{"compound": "free-standing (001) slab of monoclinic (P21/c) Hf0.5Zr0.5O2 with 6 cation layers", "system": "Hf and Zr ordered in alternating planes, 1 × (O → 2 Cl) per face per 27 Å² surface cell", "method": "r²SCAN+rVV10", "remark": "not checked against measurements", "mean bond length in cation plane 1 from the higher-E_vac surface [Å]": 2.150, "mean bond length in cation plane 2 from the higher-E_vac surface [Å]": 2.150, "mean bond length in cation plane 3 from the higher-E_vac surface [Å]": 2.135, "mean bond length in cation plane 4 from the higher-E_vac surface [Å]": 2.134, "mean bond length in cation plane 5 from the higher-E_vac surface [Å]": 2.153, "mean bond length in cation plane 6 from the higher-E_vac surface [Å]": 2.159}
{"compound": "freestanding anatase (I41/amd) TiO2 (112) slab with 6 cation layers", "system": "adsorbate: O as peroxide, atoms added per face per cell: 1, cell area: 29 Å²", "method": "r²SCAN+rVV10", "remark": "not checked against measurements", "mean nearest-neighbor cation–anion distance in cation layer 1 from the surface (two-face average) [Å]": 1.910, "mean nearest-neighbor cation–anion distance in cation layer 2 from the surface (two-face average) [Å]": 1.941, "mean nearest-neighbor cation–anion distance in cation layer 3 from the surface (two-face average) [Å]": 1.945}
{"compound": "free-standing (111) slab of monoclinic (P21/c) HfO2 with 5 cation layers", "system": "1 HF(ads) per side per cell, cell area 49 Å²", "method": "r²SCAN+rVV10", "remark": "not checked against measurements", "mean nearest-neighbor cation–anion distance in cation layer 1 from the surface (two-face average) [Å]": 2.104, "mean nearest-neighbor cation–anion distance in cation layer 2 from the surface (two-face average) [Å]": 2.120, "mean nearest-neighbor cation–anion distance in cation layer 3 from the surface (two-face average) [Å]": 2.123}
{"compound": "free-standing (110) slab of polar orthorhombic (Pca21) ZrO2 with 8 cation layers", "system": "polar axis along c, 3 O per surface replaced by 2 F each, per 37 Å² cell", "method": "r²SCAN+rVV10", "remark": "not checked against measurements; it may have no barrier to the lower form; only metastable", "mean bond length in cation plane 1 from the higher-E_vac surface [Å]": 2.067, "mean bond length in cation plane 2 from the higher-E_vac surface [Å]": 2.137, "mean bond length in cation plane 3 from the higher-E_vac surface [Å]": 2.161, "mean bond length in cation plane 4 from the higher-E_vac surface [Å]": 2.131, "mean bond length in cation plane 5 from the higher-E_vac surface [Å]": 2.136, "mean bond length in cation plane 6 from the higher-E_vac surface [Å]": 2.149}
{"compound": "free-standing (110) film of 5 cation layers cut from zinc blende (F-43m) ZnO", "system": "indexed with a = 4.5 Å, b = 4.5 Å, c = 4.5 Å, no adsorbates", "method": "r²SCAN+rVV10", "remark": "not checked against measurements", "mean nearest-neighbor cation–anion distance in cation layer 1 from the surface (two-face average) [Å]": 1.876, "mean nearest-neighbor cation–anion distance in cation layer 2 from the surface (two-face average) [Å]": 1.968, "mean nearest-neighbor cation–anion distance in cation layer 3 from the surface (two-face average) [Å]": 1.975}
{"compound": "free-standing α-Al2O3(10-10) slab (corundum, R-3c) with 12 cation layers", "system": "H2O adsorbed on both surfaces at 6 per 62 Å² each, indexed to lattice parameters 4.8, 4.8 and 13.0 Å", "method": "r²SCAN+rVV10", "remark": "not checked against measurements", "mean nearest-neighbor cation–anion distance in cation layer 1 from the surface (two-face average) [Å]": 1.895, "mean nearest-neighbor cation–anion distance in cation layer 2 from the surface (two-face average) [Å]": 1.887, "mean nearest-neighbor cation–anion distance in cation layer 3 from the surface (two-face average) [Å]": 1.899, "mean nearest-neighbor cation–anion distance in cation layer 4 from the surface (two-face average) [Å]": 1.899, "mean nearest-neighbor cation–anion distance in cation layer 5 from the surface (two-face average) [Å]": 1.899, "mean nearest-neighbor cation–anion distance in cation layer 6 from the surface (two-face average) [Å]": 1.898}
{"compound": "a free-standing (10-10) film of 4 cation layers cut from hexagonal (P-3m1) La2O3", "system": "indexed on a 3.9 × 3.9 × 6.1 Å cell, bare", "method": "r²SCAN+rVV10", "remark": "not checked against measurements; it may have no barrier to the lower form; only metastable", "mean bond length in cation plane 1 from the higher-E_vac surface [Å]": 2.383, "mean bond length in cation plane 2 from the higher-E_vac surface [Å]": 2.441, "mean bond length in cation plane 3 from the higher-E_vac surface [Å]": 2.441, "mean bond length in cation plane 4 from the higher-E_vac surface [Å]": 2.383}